DFT results

reaction Al(CH3CH(CH2)CH3)2(CH3)* → Al(CH3CH(CH2)CH3)(CH3)* + CH3CH(CH2)CH3* on Al-terminated γ-TiAl(110)
functional: rev-vdW-DF2
TS Al···C distance (bond cleavage): 2.63 Å
ν‡ (magnitude of the imaginary frequency, fixed slab): 75 cm^-1
q_Bader(ads) at the TS: -1.24 e
ZPE correction to Ea,fwd: -0.02 eV

zircon-type ZrSiO4, nearest-neighbor Vac_O–Vac_Si pair, charge -2
functional: r²SCAN
net Bader charge of one zirconium atom located 3.3 Å from the centre of the defect: 2.72 e
net Bader charge of one silicon atom located 3.4 Å from the centre of the defect: 3.18 e
net Bader charge of one oxygen atom located 3.5 Å from the centre of the defect: -1.49 e
mean Bader charge on 2 O atoms at 3.7 Å from the defect centre: -1.49 e
mean Bader charge on 2 Zr atoms at 3.8 Å from the defect centre: 2.67 e
net Bader charge of one oxygen atom located 4.1 Å from the centre of the defect: -1.49 e

4H-silicon carbide [P63mc, No. 186], Sb_C, 4H polytype, hexagonal (h) C site, charge +1
functional: r2SCAN + T-matrix
remark: not checked against measurements; the defect's scattering is probably a little low; a weak resonance can come from the cell's size
phonon-scattering resonance frequency f_res: 4.2 THz

neutral B atom interacting with a neutral Mg atom in vacuum, lowest electronic state found, relative to the separate atoms
functional: scalar-relativistic LDA
remark: not checked against measurements
interatomic potential at 1.3 Å: 7.733 eV
interatomic potential at 1.4 Å: 5.045 eV
interatomic potential at 1.5 Å: 3.068 eV
interatomic potential at 1.6 Å: 1.672 eV
interatomic potential at 1.8 Å: 0.139 eV
interatomic potential at 2 Å: -0.644 eV